Calculated properties

formula; space group; system; functional; remark; result
tetragonal Ba2LaAu(110); P4mm, No. 99; slab thickness = 5.5 Å; PET-MAD-S 1.6 (machine-learned potential); -; surface energy 0.43 J/m^2
hexagonal Y3Pd3Ag2; P6_3/mcm, No. 193; -; PET-OMAD-S (machine-learned potential); -; "polycrystalline shear modulus in the Voigt-Reuss-Hill approximation 15.60 GPa; E_Hill 43.78 GPa; elastic stiffness c11 114.1 GPa; elastic stiffness c12 58.47 GPa; elastic stiffness c13 48.55 GPa; elastic stiffness c33 138.8 GPa"
Ca3GaN; Pm-3m; -; EV93; -; density of states within about 0.4 eV of the Fermi energy 0.671 states/eV per atom
orthorhombic InAl2As3(100); Pmn2_1, No. 31; slab thickness = 8.2 Å; DFT-HSE06; -; calculated E_g 1.86 eV
tetragonal NiCuAl2(110); P4/mmm, No. 123; slab thickness = 4.1 Å; DFT-HSE06; -; density of states within about 0.2 eV of the Fermi energy 0.215 states/eV per atom
tetragonal SrRuAgP(100); P4/nmm, No. 129; slab thickness = 7.9 Å; DFT-PBEsol; -; work function 3.82 eV
tetragonal Cs2TiClBr5(100); I4mm, No. 107; slab thickness = 11.2 Å; DFT-r2SCAN; -; EA 4.93 eV
orthorhombic Li3Ta2NbCo3Al3; Imm2, No. 44; -; r2SCAN+rVV10; doubtful; m_e* 0.36 m_0
monoclinic Hg2Zn3Se3Te2(010); Cm, No. 8; slab thickness = 4.2 Å; DFT-HSE06; -; surface energy 0.16 J/m^2
Ba2CaCu2ZnO6; P4/mmm; -; DFT-r2SCAN; -; density of states within about 0.4 eV of the Fermi energy 0.122 states/eV per atom
monoclinic Y2Ni2Cu3(100); C2/m, No. 12; slab thickness = 8.8 Å; DFT-r2SCAN; -; "average distance from each atom to its closest neighbor 2.518 Å; geometric slab thickness excluding atomic radii 6.999 Å; minimum nearest-neighbour distance 2.397 Å"
rhombohedral SrUO4(11-20); -; slab thickness = 7.8 Å; HISS; -; EA 1.76 eV